{"formula": "BaAg2ZrTe4", "sg": "Cmm2", "case": "+2% uniaxial strain along [100]", "xc": "HSE03", "calculated band gap [eV]": 1.75}
{"formula": "FeCoNiPt", "sg": "P4/mmm", "xc": "WC", "calculated band gap [eV]": 0.00}
{"formula": "H2NiO2", "sg": "P3m1", "xc": "HSE06", "remark": "not the ground state", "calculated band gap [eV]": 4.50, "measured": "H2NiO2 (P-3m1): optical gap 3.7 eV (approximate, p-type, discharged electrode material, optical absorption)"}
{"formula": "ZrTaGe2", "sg": "P4/mmm", "xc": "PBEsol", "calculated band gap [eV]": 0.00}